First-principles data

We ran HSE06 on BaSiO3 (Pm-3m) (at the lattice parameters of SrSiO3) and found that its mean nearest-neighbor separation is 1.978 Å and its ⟨dNN⟩ (Ba site, 12-fold coordination) is 2.583 Å.

We ran HSE06 on BeCdHgSe3 (P3m1) (under biaxial strain of +1% in the (0001) plane, other dimensions fixed) and found that its mean nearest-neighbor separation is 2.456 Å, its minimum distance from Se to its nearest neighbors is 2.189 Å and its first-shell Se bond distance (max.) is 2.649 Å.